{"formula": "diamond cubic silicon", "sg": "Fd-3m, #227", "case": "(S_Si–Se_Si) defect complex, defect charge of +2", "xc": "r²SCAN", "remark": "such values missed their lab check; one k-point can split like atoms by about 0.3 eV; the frozen core may make Si's shifts 10 to 20% too large", "initial-state Si 2p BE shift vs. the perfect crystal (avg. of 3 atoms, 3.0 Å from defect center) [eV]": 1.39, "initial-state Si 2p BE shift vs. the perfect crystal (avg. of 3 atoms, 3.2 Å from defect center) [eV]": 1.25, "initial-state Si 2p BE shift vs. the perfect crystal (avg. of 2 atoms, 3.9 Å from defect center) [eV]": 0.66, "initial-state Si 2p BE shift vs. the perfect crystal (avg. of 2 atoms, 4.0 Å from defect center) [eV]": 0.62, "initial-state Si 2p BE shift vs. the perfect crystal (avg. of 3 atoms, 4.8 Å from defect center) [eV]": 0.44, "initial-state Si 2p BE shift vs. the perfect crystal (avg. of 3 atoms, 5.1 Å from defect center) [eV]": 0.44}